| formula | symmetry | case | method | remark | density of states within about 0.2 eV of the Fermi level [states/eV per atom] |
|---|---|---|---|---|---|
| YbNi4As2 | P4_2/mnm | (0 0 1) surface plane, d_slab = 3.7 Å | r2SCAN+rVV10 | - | 2.340 |
| NiAgAl2 | P4/mmm | (110) surface, 8.2 Å film | PBEsol | doubtful | 0.450 |
| TiV2 | I4/mmm | (1 1 0) surface plane, d_slab = 4.3 Å | r2SCAN | - | 1.779 |
| Ti2TaCu6 | P6/mmm | (11-20) surface plane, d_slab = 10.9 Å | PBEsol | - | 0.758 |